First-principles data

HSE06 predicts that La_{Al}-Cu_{i} in α-Al2O3 in R-3c (charge +3, spin 1, about C1 symmetry, nucleus: O with 4 Al at 1.90 to 2.13 Å and 1 Cu at 1.92 Å, 1.92 Å from the atom with the most spin) has a ¹⁷O A_iso of -19.6 MHz, an anisotropic part b of the ¹⁷O hyperfine interaction (A∥ = a_iso + 2b) of -15.1 MHz, a spin density integrated over the atom's Voronoi cell of 0.160 electrons, an atomic s spin population ρ_s (PAW sphere) of 0.006 electrons and a local p-channel spin population (PAW-sphere projection) of 0.141 electrons.

HSE06 predicts that Ba_{Hf}-F_{O} in m-HfO2 (charge 0, spin 1/2, on the O site with 3 Hf at a mean 2.08 Å, about C1 symmetry, nucleus: O with 1 O at 2.04 Å and 4 Hf at 2.13 to 2.76 Å, with the most spin) (remark: this charge is never the stable one) has a ¹⁷O A_iso of -84.1 MHz, an anisotropic part b of the ¹⁷O hyperfine interaction (A∥ = a_iso + 2b) of -86.5 MHz, an electric quadrupole interaction constant eQV_zz/h of O-17 of -7.51 MHz, an electric field gradient asymmetry parameter of 0.11, a spin density integrated over the atom's Voronoi cell of 0.525 electrons and an atomic s spin population ρ_s (PAW sphere) of 0.014 electrons.

DD-PBE0 on HSE06 geometries predicts that O_{N}-Si_{B} in h-BN in P6_3/mmc (at the measured lattice, charge -1, spin 1/2, about C1 symmetry, nucleus: O with 2 B at 1.39 to 1.40 Å, part of the defect, 2.37 Å from the atom with the most spin) (remark: this charge is never the stable one) has a ¹⁷O A_iso of -80.6 MHz, an anisotropic part b of the ¹⁷O hyperfine interaction (A∥ = a_iso + 2b) of -9.51 MHz, an electric quadrupole interaction constant eQV_zz/h of O-17 of -5.55 MHz and a spin density integrated over the atom's Voronoi cell of 0.080 electrons.

HSE06 predicts that F_{O}-Vac_{O} in zircon (ZrSiO4) (charge -2, spin 1/2, about Cs symmetry, nucleus: O with 1 Si at 1.62 Å and 2 Zr at 2.13 to 2.26 Å, 3.88 Å from the atom with the most spin, mean of 2 alike) has a ¹⁷O A_iso of -9.24 MHz, an anisotropic part b of the ¹⁷O hyperfine interaction (A∥ = a_iso + 2b) of -1.33 MHz, a spin density integrated over the atom's Voronoi cell of 0.020 electrons, an atomic s spin population ρ_s (PAW sphere) of 0.001 electrons and a local p-channel spin population (PAW-sphere projection) of 0.005 electrons.

DD-PBE0 on HSE06 geometries predicts that B_{Mg}-F_{O} in MgO in Fm-3m (charge -1, spin 1/2, about Cs symmetry, nucleus: O with 5 Mg at 1.95 to 2.05 Å, 2.82 Å from the atom with the most spin) has a ¹⁷O A_iso of -49.0 MHz, an anisotropic part b of the ¹⁷O hyperfine interaction (A∥ = a_iso + 2b) of -5.59 MHz, an electric quadrupole interaction constant eQV_zz/h of O-17 of 1.91 MHz and a spin density integrated over the atom's Voronoi cell of 0.050 electrons.

HSE06 predicts that the point defect Ir_{Ti} in rutile TiO2 (charge +1, spin 1, about D2h symmetry, nucleus: O with 1 Ir at 1.91 Å and 2 Ti at 2.04 to 2.05 Å, 1.91 Å from the atom with the most spin, mean of 2 alike) has a ¹⁷O A_iso of -5.22 MHz, an anisotropic part b of the ¹⁷O hyperfine interaction (A∥ = a_iso + 2b) of -7.81 MHz, an electric quadrupole interaction constant eQV_zz/h of O-17 of -4.47 MHz, an electric field gradient asymmetry parameter of 0.36, a spin density integrated over the atom's Voronoi cell of 0.178 electrons and an atomic s spin population ρ_s (PAW sphere) of 0.002 electrons.

r2SCAN on HSE06 geometries gives Al on Zr's site next to N on O's site in HfZrO4 in Pc (polar orthorhombic phase, Hf and Zr in alternate (001) planes, charge -1, spin 1/2, on the O site with 1 Hf and 2 Zr at a mean 2.11 Å, about C1 symmetry, nucleus: O with 2 Hf at 2.12 to 2.27 Å and 2 Zr at 2.14 to 2.28 Å, 2.91 Å from the atom with the most spin) (remark: in a test radical the isotropic part was over 25% off the all-electron value) a ¹⁷O A_iso of -7.62 MHz and an anisotropic part b of the ¹⁷O hyperfine interaction (A∥ = a_iso + 2b) of -3.36 MHz.

PBEsol on HSE06 geometries gives the point defect Cr_{Zr} in monoclinic ZrO2 in P2_1/c (charge -1, spin 3/2, about C1 symmetry, nucleus: O with 1 Cr at 2.09 Å and 3 Zr at 2.15 to 2.26 Å, 2.09 Å from the atom with the most spin) a ¹⁷O A_iso of 2.19 MHz, an anisotropic part b of the ¹⁷O hyperfine interaction (A∥ = a_iso + 2b) of 0.94 MHz, an electric quadrupole interaction constant eQV_zz/h of O-17 of -1.99 MHz and a spin density integrated over the atom's Voronoi cell of 0.011 electrons.

r2SCAN on HSE06 geometries predicts that the point defect Os_{Ti} in tetragonal SrTiO3 (charge +3, spin 1/2, about C1 symmetry, nucleus: O with 1 Os at 1.82 Å, 1 Ti at 2.21 Å and 2 Sr at 2.75 to 2.80 Å, 1.82 Å from the atom with the most spin) (remark: some of the distortion may be the host's own; in a test radical the isotropic part was over 25% off the all-electron value) has a ¹⁷O A_iso of 2.37 MHz and an anisotropic part b of the ¹⁷O hyperfine interaction (A∥ = a_iso + 2b) of -1.99 MHz.

HSE06 gives Y_{Hf}-Vac_{O} in zircon-type HfSiO4 (charge 0, spin 1/2, about Cs symmetry, nucleus: O with 1 Si at 1.62 Å and 2 Hf at 2.22 to 2.24 Å, 1.62 Å from the atom with the most spin) (remark: this charge is never the stable one) a ¹⁷O A_iso of -57.2 MHz, an anisotropic part b of the ¹⁷O hyperfine interaction (A∥ = a_iso + 2b) of -14.1 MHz, an electric quadrupole interaction constant eQV_zz/h of O-17 of 3.66 MHz, an electric field gradient asymmetry parameter of 0.84, a spin density integrated over the atom's Voronoi cell of 0.088 electrons and an atomic s spin population ρ_s (PAW sphere) of 0.007 electrons.

PBEsol on HSE06 geometries gives Al on Y's site next to a vacancy of O in cubic Y2O3 in Ia-3 (charge +1, spin 1/2, on the Y site with 6 O at a mean 2.28 Å, about C1 symmetry, nucleus: O with 1 Al at 1.88 Å and 3 Y at 2.39 to 2.55 Å, 4.38 Å from the atom with the most spin) a ¹⁷O A_iso of -14.0 MHz, an anisotropic part b of the ¹⁷O hyperfine interaction (A∥ = a_iso + 2b) of -1.43 MHz, an electric quadrupole interaction constant eQV_zz/h of O-17 of -2.51 MHz and a spin density integrated over the atom's Voronoi cell of 0.026 electrons.

DD-PBE0 on HSE06 geometries gives Ir on In's site in bixbyite In2O3 in Ia-3 (charge +3, spin 3/2, on the In site with 6 O at a mean 2.18 Å, about S6 symmetry, nucleus: O with 1 Ir at 1.93 Å and 3 In at 2.27 to 2.38 Å, 1.93 Å from the atom with the most spin, mean of 6 alike) a ¹⁷O A_iso of -4.03 MHz, an anisotropic part b of the ¹⁷O hyperfine interaction (A∥ = a_iso + 2b) of 4.93 MHz, an electric quadrupole interaction constant eQV_zz/h of O-17 of -4.65 MHz and a spin density integrated over the atom's Voronoi cell of 0.164 electrons.

DD-PBE0 on HSE06 geometries gives Hf_{Ge}-Vac_{Ge} in alpha-quartz GeO2 (charge -1, spin 1/2, about C1 symmetry, nucleus: O with 1 O at 1.31 Å and 1 Hf at 2.57 Å, part of the defect and with the most spin) a ¹⁷O A_iso of -62.4 MHz, an anisotropic part b of the ¹⁷O hyperfine interaction (A∥ = a_iso + 2b) of -118 MHz, an electric quadrupole interaction constant eQV_zz/h of O-17 of 18.1 MHz and a spin density integrated over the atom's Voronoi cell of 0.678 electrons.

HSE06 predicts that B_{Si}-Li_{i} in α-quartz SiO2 (charge +1, spin 1/2, about C1 symmetry, nucleus: O with 1 Si at 1.67 Å and 1 Li at 1.90 Å, with the most spin) has a ¹⁷O A_iso of -44.4 MHz, an anisotropic part b of the ¹⁷O hyperfine interaction (A∥ = a_iso + 2b) of -133 MHz, an electric quadrupole interaction constant eQV_zz/h of O-17 of -15.4 MHz, an electric field gradient asymmetry parameter of 0.48, a spin density integrated over the atom's Voronoi cell of 0.897 electrons and an atomic s spin population ρ_s (PAW sphere) of 0.012 electrons.

r2SCAN on HSE06 geometries gives Ca_{Ga}-Ga_{i} in monoclinic Ga2O3 (charge +1, spin 1/2, on the Ga site with 6 O at a mean 2.00 Å, about C1 symmetry, nucleus: O with 4 Ga at 1.89 to 2.11 Å, 1.89 Å from the atom with the most spin) (remark: this charge is never the stable one; in a test radical the isotropic part was over 25% off the all-electron value) a ¹⁷O A_iso of -75.3 MHz and an anisotropic part b of the ¹⁷O hyperfine interaction (A∥ = a_iso + 2b) of -9.74 MHz.